1. β-Si3N4(0001) with 6.0 NH2 and 6.0 NH per nm², band of the N-H stretch of hydrogen-bonded NH2 bonded to Hf and Si (the higher in wavenumber of 2 such; one mode per cell) at the reacting site after the step N-HfCl3* + NH3 → N-HfCl2(NH2)* + HCl (earlier: HfCl4 binds at N-H and loses Cl as HCl), 1.5 nm² cell: DFT-PBEsol (remark: such values missed their lab check in r2SCAN+rVV10; the product may have lower forms) harmonic frequency 3227 1/cm
2. α-cristobalite SiO₂(101) with a single-silanol density of 4.9 nm⁻², band of the O-H stretch of OH bonded to Si (2 modes per cell) at the reacting site after the step O-MoOCl3* + H → O-MoOCl2* + HCl (earlier: MoOCl4 binds at O-H and loses Cl as HCl), 1.6 nm² cell: rev-vdW-DF2 (remark: such values missed their lab check in r2SCAN+rVV10; the product may have lower forms) intensity-weighted mean harmonic frequency 3629 1/cm
3. Ru(0001) + 1/4 ML O (hcp hollows, 2×2), band of the C-H stretch of CH3 bonded to N (the highest in wavenumber of 4 such; one mode per cell) at the reacting site after the step Hf(NMe2)4 → Hf(NMe2)3* + NMe2*, 1.0 nm² cell: DFT-PBEsol (remark: such values missed their lab check in r2SCAN+rVV10; the product may have lower forms) harmonic frequency 3010 1/cm
4. otherwise hydrogen-saturated 2×1 silicon (001) surface, band of the symmetric C-H stretch of CH3 bonded to Si (one mode per cell) at the reacting site after the step SiH3CH3(g) → SiH3* + CH3* (at the two atoms of one dimer (bare Si and bare Ge)), 2.4 nm² cell: r2SCAN+rVV10 (remark: the product may have lower forms) harmonic frequency 3012 1/cm, Morse estimate of the anharmonic vibrational wave number 2884 1/cm, harmonic frequency with H replaced by D 2160 1/cm
5. hydroxylated m-ZrO₂(1̄11) with 4.5 bridging OH/nm², band of the bend of OH bonded to Hf and two Zr (the lower in wavenumber of 2 such; one mode per cell) at the reacting site before the step O-HfCl3* + H2O → O-HfCl2(OH)* + HCl (earlier: HfCl4 binds at O-H and loses Cl as HCl), 1.3 nm² cell: r2SCAN+rVV10 (remark: such values missed their lab check in r2SCAN+rVV10) harmonic frequency 651 1/cm, harmonic frequency with H replaced by D 495 1/cm
6. zinc-blende ZnS(110) with 1 ML of H₂S (one per surface Zn), one-third dissociated into SH and H, band of the rock of CH3 bonded to Si (mixed with the antisymmetric Si-C stretch of CH3 bonded to Si; the 3rd highest in wavenumber of 3 such; 2 modes per cell) at the reacting site after the step S-H* + SiMe3(NMe2) → S-SiMe3* + HNMe2, 1.2 nm² cell: DFT-PBEsol (remark: the product may have lower forms) intensity-weighted mean harmonic frequency 668 1/cm
7. diamond-cubic Ge, complex formed by carbon on a lattice site and silicon on a lattice site, at the measured lattice, charge 0, C3v symmetry, local vibrational mode: the 2nd highest of 4, 2-fold degenerate: DFT-PBEsol harmonic vibrational frequency (64-site supercell, single k-point) 504 1/cm
8. bare (110)-oriented Mo, gain peak (mostly the N-H stretch of NH bonded to three Mo) in the infrared difference spectrum (after less before, reacting groups only, field normal to the surface, 20 cm-1 line width) of the step NH2* → NH* + H* (earlier: NH2 is adsorbed alone), 1.1 nm² cell: r2SCAN+rVV10 (remark: such values missed their lab check in r2SCAN+rVV10; the product may have lower forms) harmonic frequency 3451 1/cm
9. rhombohedral LaAlO3 (space group R-3c), Hf on Al's site next to interstitial H, charge +1, C1 symmetry, local vibrational mode: the 3rd highest of 4: DFT-r2SCAN (remark: its lab check passed, but had no case like this; may depend on the cell's size and k-points) harmonic vibrational frequency 871 1/cm
10. zircon-type HfO₄Si, complex formed by nitrogen on the oxygen site and phosphorus on the silicon site, charge 0, Cs symmetry, local vibrational mode: the 2nd highest of 2, in a phonon gap: PBEsol at r2SCAN's lattice (remark: its lab check passed, but had no case like this; may lie within the host's longitudinal optical band) harmonic vibrational frequency 684 1/cm
11. wurtzite AlN (space group #186), complex formed by hafnium on the aluminum site and silicon on the aluminum site, charge 0, C1 symmetry, local vibrational mode: the only one, mostly of atoms other than the defect's Si, in a phonon gap: RPBE at r2SCAN's lattice (remark: its lab check passed, but had no case like this) harmonic vibrational frequency 592 1/cm
12. θ-TaN(0001), with a full layer of NH in the places of the next N, band of the symmetric Ta-N stretch of NH bonded to three Ta (mixed with the skeletal bend at NH bonded to three Ta; 11 modes per cell), 0.9 nm² cell: rev-vdW-DF2 (remark: such values missed their lab check in r2SCAN+rVV10; an idealized termination) intensity-weighted mean harmonic frequency 586 1/cm
13. rutile GeO2 (space group P42/mnm), F on O's site next to N on O's site, charge 0, C2v symmetry, local vibrational mode: the 2nd highest of 2: PBEsol at r2SCAN's lattice (remark: its lab check passed, but had no case like this; may lie within the host's longitudinal optical band) harmonic vibrational frequency 879 1/cm
14. wurtzite GaN (space group P63mc), Si on Ga's site next to interstitial N, charge +1, Cs symmetry, local vibrational mode: the 9th highest of 11, in a phonon gap: DFT-r2SCAN (remark: its lab check passed, but had no case like this) harmonic vibrational frequency 399 1/cm, localised-mode wavenumber in the harmonic approximation for ¹⁵N rather than ¹⁴N on the defect's N site 399 1/cm, harmonic vibrational frequency with silicon-30 substituted for the defect's silicon-28 atom 394 1/cm
15. bare Ir(111), band of the antisymmetric N-C stretch of CH3 bonded to N (mixed with the rock of CH3 bonded to N; the lower in wavenumber of 2 such; one mode per cell) at the reacting site before the step NMe2* + H* → HNMe2 (earlier: HNMe2 dissociates at a bond to H), 1.0 nm² cell: r2SCAN+rVV10 (remark: such values missed their lab check in r2SCAN+rVV10) harmonic frequency 1011 1/cm, harmonic frequency with H replaced by D 794 1/cm
16. amorphous InGaZnO4 with 6.9 OH per nm², band of the rock of CH3 bonded to C (mixed with the twist of CH2 bonded to C and Zn; the lower in wavenumber of 2 such; 2 modes per cell) at the reacting site after the step O-H* + ZnEt2 → O-ZnEt* + C2H6, 1.2 nm² cell: r2SCAN+rVV10 (remark: such values missed their lab check in r2SCAN+rVV10; one small patch, and a learned potential made the glass; noisy force constants; the product may have lower forms) intensity-weighted mean harmonic frequency 955 1/cm, harmonic frequency with H replaced by D 703 1/cm
17. HfO₄Zr (space group #7), carbon on the oxygen site, polar orthorhombic phase, Hf and Zr in alternate (001) planes, charge +3, at a 4-fold site of O, C1 symmetry, local vibrational mode: the highest of 2: PBEsol at r2SCAN's lattice (remark: its lab check passed, but had no case like this) harmonic vibrational frequency 1042 1/cm
18. clean Si₀.₇₅Ge₀.₂₅(001)-2×1 slab, band of the symmetric P-H stretch of PH2 bonded to Si (one mode per cell) at the reacting site after the step PH3(g) → PH2* + H* (at the two atoms of one dimer (bare Si and bare Si)), 2.4 nm² cell: DFT-PBEsol (remark: the product may have lower forms) harmonic frequency 2266 1/cm
19. hydroxylated α-Al2O3(0001), with 15.3 bridging OH per nm², band of the bend of OH bonded to two Al and Hf (the lower in wavenumber of 2 such; 2 modes per cell) at the reacting site before the step O-H* + O-Hf(OH)3* → (O)2Hf(OH)2* + H2O (earlier: HfCl4 binds at O-H and loses Cl as HCl, then H2O replaces the grafted group's Cl with OH, releasing HCl (three times)), 1.4 nm² cell: DFT-PBEsol (remark: such values missed their lab check in r2SCAN+rVV10; less sure, as it couples to atoms that were held) intensity-weighted mean harmonic frequency 822 1/cm
20. zincblende CSi, complex formed by carbon on the silicon site and interstitial hydrogen, 3C polytype, charge 0, C3v symmetry, local vibrational mode: the 3rd highest of 5, mostly of atoms other than the defect's H and C, degenerate, in a phonon gap: DFT-r2SCAN (remark: its lab check passed, but had no case like this) harmonic vibrational frequency 723 1/cm
21. β-Ga₂O₃ (space group #12), complex formed by germanium on the gallium site and nitrogen on the oxygen site, charge 0, at a 4-fold site of Ga and a 4-fold site of O, Cs symmetry, local vibrational mode: the only one, mainly a stretch of Ge-N: RPBE at r2SCAN's lattice (remark: its lab check passed, but had no case like this) harmonic vibrational frequency 857 1/cm